Calculated properties

r2SCAN meta-GGA gives trigonal AlCo₂Si₂ [P-3m1] a shear modulus of 113 GPa and an elastic modulus (E) of 285 GPa.
HSE06 hybrid DFT predicts that tetragonal BiH₂Mn₂SbSr₂ [P4mm] has a calculated bandgap of 0.89 eV.
HSE06 hybrid DFT gives triclinic K₂PrS₄Sb [P-1] (remark: 4f levels left out) a calculated E_g (direct) of 2.55 eV and a calculated band gap including spin-orbit coupling of 2.00 eV.
isotropic Eliashberg theory in r2SCAN gives hexagonal CCaN₂Nb₂ [P6₃/mmc] (spin-orbit: if heavy) an isotropic Eliashberg T_c of 8.1 K.